Calculated properties

RPBE//rev-vdW-DF2 gives an atomic I adlayer on the Sc/Si-terminated ScSi(010) surface (c < a < b) (slab cell with a surface area of 1.16 nm²) (remark: not checked against measurements; at best metastable in rev-vdW-DF2; a forced packing, past saturation; the program warned about an electronic state) a mean formation energy per adsorbate at 7.7 per nm², against I2(g) of -1.28 eV.
rev-vdW-DF2 predicts that H-covered TaSi2(10-12) surface with Si termination (atomic H adlayer) (slab cell with a surface area of 1.53 nm²) (remark: not checked against measurements) has a mean formation energy per adsorbate at 0.7 per nm², against H2(g) of -0.36 eV, a mean formation energy per adsorbate at 2.0 per nm², against H2(g) of -0.35 eV, a mean formation energy per adsorbate at 3.9 per nm², against H2(g) of -0.26 eV, a mean formation energy per adsorbate at 7.9 per nm², against H2(g) of -0.21 eV, a mean formation energy per adsorbate at 9.8 per nm², against H2(g) of -0.21 eV and a mean formation energy per adsorbate at 13.8 per nm², against H2(g) of -0.20 eV.